Computed values

DD-PBE0 gives Cl occupying the oxygen site in a-InGaZnO4 cooled from the melt at 3 K/ps (Fermi energy set to the CBM, with respect to ½Cl2 and ½O2) (remark: a learned potential made the glass; not checked against measurements; some of its traps are shallow in r2SCAN, and may ionise in a larger cell) a std. dev. of formation energy over sites, q = -1 of 0.65 eV.